crystal & space group & system & method & remark & result \\
\hline
fcc calcium metal(110) surface & - & 9.6 Å film & PBEsol & doubtful & mean NN distance 3.810 Å; smallest interatomic separation 3.807 Å \\
Au & Fm-3m & (001) surface, 4.2 Å film & PBE & - & mean NN distance 2.903 Å; extent of the slab's atomic coordinates along the surface normal 2.029 Å; smallest interatomic separation 2.903 Å \\
WMo2 & Fmmm & (100) surface, 7.8 Å film & PBEsol & - & mean NN distance 2.605 Å; extent of the slab's atomic coordinates along the surface normal 6.035 Å; smallest interatomic separation 2.525 Å \\
manganese(II) selenide & - & film, in (001) orientation,, about 8 Å thick, with Zn for the outermost Mn & PBEsol & - & mean NN distance 2.594 Å; out-of-plane distance between the outermost atoms 5.327 Å; d$_{NN}$ between a substituted site and the rest of the film 2.568 Å \\